Formula	Case	Theory	Remark	Quadrupole coupling C_Q of ¹⁷O [MHz]	Field-gradient asymmetry η
amorphous Ga-Zn oxide (Ga:Zn = 1:1)	O atom (bonded to 2 Ga and 1 Zn; to 2 Ga and 2 Zn without the defect; 1.68 Å from the defect) at an O vacancy holding one H (charge -1; as H on metal; the missing O was bonded to 1 Ga and 2 Zn; nearest metals Zn at 1.5 Å, Zn at 2.1 Å, Ga at 2.7 Å, Ga at 2.9 Å and Ga at 3.4 Å)	r²SCAN	such values missed their lab check; a learned potential made the glass; metals trap two of the electrons	4.70	0.36